DFT results

* hexagonal Mo$_2$Ru$_3$Ni$_3$ (P$\bar{6}$m2), Ag-for-Ru substitution (Ag$_{Ru}$), sublattice concentration 1/9: r2SCAN density of electronic states g(E) within roughly 0.4 eV on either side of the Fermi level 0.795 states/eV per atom
* δ-AuSn, Ti-for-Sn substitution (Ti$_{Sn}$), 12.5% Ti-doped: r2SCAN a-axis lattice constant 4.321 Å, cell length c 5.580 Å, relative change in mean atomic volume -2.050 %
* orthorhombic In$_2$GaAs$_3$ (Cmc2$_1$), (100) slab, d$_{slab}$ = 8.2 Å: r²SCAN+D3(BJ) electron affinity (EA) 3.76 eV
* hexagonal La$_6$AlSb$_2$ (P$\bar{6}$2m): optB88-vdW (remark: doubtful: it includes the strain energy of another functional's geometry) formation enthalpy -0.67 eV/atom
* 6H-BaFeO$_3$, Ir-for-Fe substitution (Ir$_{Fe}$) (site 1 of 2), sublattice concentration 1/6: mBEEF (remark: doubtful: it includes the strain energy of another functional's geometry) substitution energy 2.63 eV
* triclinic VP$_2$O$_7$ (P1): optB88-vdW (remark: doubtful) calculated largest energy gap near the Fermi level 2.490 eV
* YNi4GaAl2 (R-3m), (11-20) surface, 10.0 Å film: LDA (remark: doubtful: it includes the strain energy of another functional's geometry) E$_{surf}$ 1.91 J/m^2
* Mg2HgZnTe4 (P-4m2), In substituting for Zn, 1 in 4: HSE06 calculated largest energy gap near the Fermi level 1.413 eV, calculated highest occupied to lowest unoccupied eigenvalue gap 0.000 eV
* monoclinic MoWS$_3$ (Pm): r2SCAN formation enthalpy -0.72 eV/atom
* TiIrO$_4$, film with its surfaces parallel to the (110) planes, t$_{film}$ ≈ 9 Å, surface ∥ parent {100}_tet, Se replacing the outermost O: PBEsol avg. NN distance r$_{NN}$ 1.965 Å, out-of-plane distance between the outermost atoms 10.69 Å, nearest-neighbor distance between a substituted site and the rest of the film 2.339 Å
* monoclinic Zr$_8$Ir$_3$Rh$_3$Co$_2$ (Cm): r2SCAN formation enthalpy -0.74 eV/atom
* CoCu2 (P2/m): HSE06 (remark: doubtful: it includes the strain energy of another functional's geometry) formation enthalpy 0.05 eV/atom